Calculated properties

Task: estimate the r2SCAN result for ScAlO₃ (R3̄, No. 148).
Answer: electronic permittivity 3.84, lowest optical vibration at Γ 237 cm⁻¹, highest vibration at Γ, with the longitudinal shift 801 cm⁻¹ and mean frequency of the polar vibrations 351 cm⁻¹

Task: estimate the PBE result for CaGa₂P₂ (R3̄m, No. 166).
Answer: volume 21.5 Å³/atom

Task: estimate the r2SCAN result for ThCr2Si2-type BaRh₂As₂.
Answer: phonon-limited resistivity at 300 K 39.1 μΩ cm

Q: What does r2SCAN give for Mg₂RhSb (Fm3̄m, No. 225)?
A: The net moment is 0.00 μB/atom.

Task: estimate the r2SCAN result for Sr₂InN (Cmcm, No. 63).
Answer: root-mean-square Fermi velocity 4.08 10⁵ m/s and ratio of the highest to the middle plasma frequency in r2SCAN 1.6

Task: estimate the HSE06 result for LiGaH4 (I41/a).
Answer: calculated band gap 4.76 eV

Q: What does PBEsol with the coupling to phonons give for NaCl-type ZrAs?
A: The Sommerfeld coefficient γ is 4.23 mJ/(mol K²).

Task: estimate the r2SCAN+rVV10 result for MgGa₂As₂S₄ (P3̄m1, No. 164) (temperature: 300).
Answer: lattice thermal conductivity along c at 300 K by the Boltzmann equation in r2SCAN 0.76 W/(m K)

Q: What does r2SCAN+rVV10 give for Lu₂SnTe₄ (Fd3̄m, No. 227)?
A: The volume is 36.2 Å³/atom.

Task: estimate the r2SCAN result for Ag₆HgS₇ (R3, No. 146).
Answer: volume 22.2 Å³/atom

Task: estimate the r2SCAN, from the Fermi surface result for Sc5Pt2Bi (I4/mcm).
Answer: mean plasma frequency 1.80 eV

Q: What does r2SCAN+rVV10 give for Sn₃Te₂I₂ (R3̄m, No. 166)?
A: The volume is 35.5 Å³/atom.

Task: estimate the r2SCAN, from the optical spectrum result for CaCu2Al2 (I4/mmm).
Answer: plasma energy of the free electrons 6.64 eV

Q: What does r2SCAN give for Ca₂LaSbO₆ (Pc, No. 7)?
A: The net moment is 0.00 μB/atom.

Task: estimate the r2SCAN result for AlB2-type ScB₂.
Answer: density 3.66 g/cm³ and states at Fermi level 0.28 per eV per atom
As measured, it has a density of 3.67 g/cm³ (AlB2 type, 298 K).

Task: estimate the anisotropic Eliashberg theory in PBEsol result for Li₂ScIn (Fm3̄m, No. 225).
Answer: superconducting temperature by anisotropic Eliashberg theory 0.0 K